compound	case	functional	remark	result
monoclinic HfO2(-111) hydroxylated to 2.3 bridged and 2.3 terminal OH groups/nm²	O atom (in C10H14IrO4; bonded to C and Ir, and to Hf of the surface) of the adsorbed product of the step O-H* + Ir(acac)3 → O-Ir(acac)2* + Hacac, adsorbate coverage of 0.76 per nm²	PBEsol ΔSCF on r2SCAN+rVV10 geometries	its lab check passed, but had no case like this; the product may have lower forms	O 1s core ionization energy (relative to the vacuum level of the surface with no adsorbate, calibrated using one experimental peak) 537.77 eV; O 1s core-level shift with respect to the substrate line 2.43 eV
silanol-terminated SiO2 (α-cristobalite, (101) face) with 4.9 single ≡Si–OH sites per nm²	surface O atom (bonded to Si, and to Ga of the adsorbate; 0.3 Å below the adsorbate-free surface's top heavy atom) beside the adsorbed product of the step O-GaMe2* + O3 → O-GaMe(OOOMe)* (earlier: GaMe3 binds at O-H and loses Me as CH4), adsorbate coverage of 0.61 per nm²	r2SCAN ΔSCF on r2SCAN+rVV10 geometries	its lab check passed, but had no case like this; the product may have lower forms	O 1s core ionization energy (relative to the vacuum level of the surface with no adsorbate, calibrated using one experimental peak) 536.61 eV; O 1s core-level shift with respect to the substrate line -1.36 eV; O 1s core-level shift excluding final-state screening, relative to the same line of the substrate -0.95 eV; O 1s XPS shift due to final-state effects, measured from the substrate's own peak -0.41 eV
hydroxylated (-111) surface of monoclinic ZrO2 with 4.5 bridging OH groups per nm²	surface O atom (bonded to H and Zr, and to In of the adsorbate; 0.4 Å above the adsorbate-free surface's top heavy atom) beside intact adsorbed InMe3, adsorbate coverage of 0.75 per nm²	PBEsol ΔSCF on r2SCAN+rVV10 geometries	its lab check passed, but had no case like this; a bond of the surface opens	O 1s core ionization energy (relative to the vacuum level of the surface with no adsorbate, calibrated using one experimental peak) 536.11 eV; O 1s core-level shift with respect to the substrate line 1.28 eV